First-principles data

Crystal  Case  Functional  Outward z-displacement of OH at time 4.97 fs [Å]  Outward z-displacement of OH at time 10.11 fs [Å]  Outward z-displacement of OH at time 16.09 fs [Å]  Outward z-displacement of OH at time 24.46 fs [Å]  Outward z-displacement of OH at time 36.46 fs [Å]  Outward z-displacement of OH at time 49.96 fs [Å]
chlorinated α-Al2O3(0001), with 5.1 terminal Cl and 5.1 bridging OH per nm²  recoil ejection of OH from the surface, single trajectory, recoil energy 10.66 eV, whole OH group kicked along the outward surface normal, 3 O–Al bonds to the surface, group's O atom 2.63 Å below the topmost atom, 1.37 nm² cell, 0 K  r2SCAN molecular dynamics  0.54  1.05  1.54  2.03  2.55  3.05